Calculated properties

[DFT (LDA)] CdPb4S5 (I4/mmm): hole effective mass (harmonic mean over directions) = 0.181 mₑ
[DFT-PBEsol] AgCd2GaS4 (Pmn21): hole effective mass (harmonic mean over directions) = 0.371 mₑ